Simulation summary

Sc2InN3 (space group P-3m1), (10-10) surface, 11.1 Å film | HSE06 | conduction band minimum below the vacuum level: 3.18 eV
CuPt-ordered Ga2AsSb (space group R3m), (11-20) slab, d_slab = 8.3 Å | PBEsol | conduction band minimum below the vacuum level: 4.01 eV
Al3Sb2P (space group I-4m2), (100) slab, d_slab = 8.5 Å | PBE | conduction band minimum below the vacuum level: 4.16 eV
Mg4PBr5 (space group P-62m), (10-10) slab, d_slab = 6.8 Å | PBE | conduction band minimum below the vacuum level: 3.30 eV
4H-Ge (space group P63/mmc), (0001) surface, 6.6 Å film, hydrogen-capped | HSEsol | conduction band minimum below the vacuum level: 3.62 eV
Cu2O (space group Pn-3m), (111) slab, d_slab = 7.3 Å | PBEsol+U | conduction band minimum below the vacuum level: 4.26 eV; vs measured: Cu2O (Pn-3m): electron affinity 3.1 eV (approximate value)
Cd2Hg2ZnTe5 (space group R3m), (11-20) slab, d_slab = 6.9 Å | PBE | conduction band minimum below the vacuum level: 4.04 eV
MgTe (space group P63mc), (10-10) surface, 3.9 Å film | LAK | conduction band minimum below the vacuum level: 2.65 eV
Si-III, (001) slab, 13.3 Å layer with hydrogen surface passivation | rev-vdW-DF2 | conduction band minimum below the vacuum level: 4.16 eV
Ge3SSeTe, free-standing 2D crystal | rev-vdW-DF2 (remark: doubtful) | conduction band minimum below the vacuum level: 5.73 eV
B3 AlSb, (110) slab, d_slab = 8.7 Å | r2SCAN | conduction band minimum below the vacuum level: 4.09 eV; vs measured: electron affinity 3.65 eV (single crystal, (110) face, photoelectric threshold minus gap)
HfO2, (010) film, about 8 Å thick, with W for the outermost Hf | HSE06@PBE | conduction band minimum below the vacuum level: 3.24 eV